{"formula": "Ir(111) slab with a p(2×2) array of O adatoms in threefold fcc positions (¼ monolayer)", "case": "Al atom (in CH3AlCl; bonded to Cl and C, and to O and 2 Ir of the surface) of reacted AlMe2Cl (split into CH3AlCl (on Ir and O) and CH3 (on O)), surface coverage 0.98 nm⁻²", "xc": "r2SCAN+rVV10", "remark": "other products may be lower", "Al–Cl bond length [Å]": 2.11, "Al–C bond length [Å]": 2.17, "Al–O bond length to the surface [Å]": 1.78, "shortest Al–Ir bond length to the surface [Å]": 2.45, "longest Al–Ir bond length to the surface [Å]": 2.62, "vertical distance above the highest heavy atom of the adsorbate-free surface [Å]": 0.9}